Computed values

We ran PBEsol on r²SCAN+rVV10 geometries on a free-standing (011) film of 8 cation layers cut from polar orthorhombic (Pca21) HfO2 (polar axis c, with 3 H2O taken up on each face and 1 × (H⁺ taken off on the positive face and H⁺ added on the negative face) per 37 Å² cell) (remark: not checked against measurements; rough, as the bare film leaves this phase) and found that its ΔE$_{ads}$ per cell for H$_2$O on the clean film (negative for exothermic adsorption) is -7.452 eV.
We ran HSE06 on r²SCAN+rVV10 geometries on a free-standing (001) film of 6 cation layers cut from polar orthorhombic (Pca21) Hf0.5Zr0.5O2 (polar axis c, Hf and Zr in alternate planes, with 2 H2O taken up on each face per 26 Å² cell, faces named by its polarization as cut) (remark: the same calculation in r2SCAN+rVV10 missed its lab check; the film left that phase as it relaxed, and what it became depends on the search; rough, as the bare film leaves this phase) and found that its reaction energy per H$_2$O taken up by the bare film (negative if exothermic) is -1.273 eV.